DFT results

crystal & symmetry & theory & result \\
\hline
C11H19NO & P-1 & HSE06 & computed E$_g$ (direct) 4.09 eV; computed SOC-corrected band gap 3.99 eV \\
cubic cerium magnesium phosphide Ce$_6$Mg$_{23}$P & Fm$\bar{3}$m, #225 & r²SCAN & interband contribution to ε$_2$ at 3 eV 11; interband contribution to ε$_2$ at 5 eV 3.2 \\
La6P3TeSe2 & C2/m & r2SCAN+rVV10 & heat of formation -2.04 eV/atom \\
tetragonal thallium bismuth protactinium oxide TlBiPa$_2$O$_8$ & I$\bar{4}$, #82 & r²SCAN & number of 6s electrons per thallium atom in filled states 0.8; DOS-weighted average of E − E$_{VBM}$ over occupied Tl 6s states -6.07 eV; number of 6p electrons per thallium atom in filled states 0.7; DOS-weighted average of E − E$_{VBM}$ over occupied Tl 6p states -3.81 eV; number of 6s electrons per bismuth atom in filled states 1.8; DOS-weighted average of E − E$_{VBM}$ over occupied Bi 6s states -7.88 eV \\
monoclinic potassium lithium cerium selenide KLiCeSe$_3$ & P2$_1$/m, #11 & r2SCAN+rVV10 & distance to the convex hull 47 meV/atom; cohesive energy E$_c$ 4.17 eV/atom; crystal density 4.12 g/cm3 \\
rhombohedral nickel palladium oxide Ni$_3$PdO$_6$ & R3, #146 & r2SCAN+U & rate of change of the band gap with pressure 6.1 meV/GPa; computed bandgap volume deformation potential α$_V$ -1.24 eV; computed logarithmic volume derivative of the minimum direct bandgap -1.27 eV; d ln M/d ln V 0.70; bulk modulus 204 GPa \\
hexagonal Mg$_2$PdGa$_3$ intermetallic & P6$_3$/mmc, #194 & r²SCAN & spectral width of the hyperbolic regime 0.00 eV; mean interband ε″ (800–2500 nm) 49 \\
tetragonal lanthanum palladium copper phosphide La$_2$Pd$_4$CuP$_3$ & P$\bar{4}$m2, #115 & r²SCAN & number of 5d electrons per lanthanum atom in filled states 2.2; La 5d-band center vs. E$_F$ (occupied states) -2.86 eV; number of 4f electrons per lanthanum atom in filled states 0.2; La 4f-band center vs. E$_F$ (occupied states) -2.23 eV; number of 4d electrons per palladium atom in filled states 9.2; Pd 4d-band center vs. E$_F$ (occupied states) -3.68 eV \\